Compound  Space group  Case  Method  Remark  Result
monoclinic AuAsTe (001)  C2/m  thickness t = 6.6 Å  HSE12  doubtful: this k-mesh is coarse for a metal  CBM depth below vacuum 4.21 eV
orthorhombic B₆N₅P  Pmm2  neutral boron monovacancy (site 4 of 4), 48-site supercell, all Δμ = 0 relative to the elemental phases  vdW-DF3-opt2  doubtful: it includes the strain energy of another functional's geometry  ΔE_f -0.38 eV